dried amorphous SiO₂ surface with strained, exposed Si and a free OH density of 1.4 nm⁻², Si atom (bonded to 3 C and N) of intact adsorbed SiMe3(NEt2), adsorbed at an areal density of 0.69/nm²
functional: r2SCAN ΔSCF on r2SCAN+rVV10 geometries
remark: not checked against measurements; one small patch, and a learned potential made the glass; the surface is metastable, as it has a lower form
core-level Si 2p3/2 binding-energy shift (relative to Si bonded to N and 3 C in gaseous SiMe3(NEt2)): 1.45 eV
initial-state part of the Si 2p3/2 shift (relative to Si bonded to N and 3 C in gaseous SiMe3(NEt2)): 2.17 eV
final-state (screening) part of the Si 2p3/2 shift (relative to Si bonded to N and 3 C in gaseous SiMe3(NEt2)): -0.72 eV